Calculated properties

Q: What does DFT-PBEsol give for trigonal ordered CuCl0.5Br0.5 (space group P3m1, no. 156)?
A: The effective mass of electrons is 0.16 m_e.

Task: estimate the DFT-PBE result for Mg3B2S6 (space group Pnnm).
Answer: effective mass of electrons 0.71 m_e

Task: estimate the DFT-PBE result for triclinic Ge1 In8 O16 Si1 (space group P-1, no. 2) (at 6 gigapascals).
Answer: effective mass of electrons 0.21 m_e

Q: What does r²SCAN+rVV10 give for trigonal Ge2 Mg1 O5 Zr1 (space group P3m1, no. 156) (under biaxial strain of +1.5% in the (0001) plane) (remark: doubtful)?
A: The effective mass of electrons is 0.69 m_e.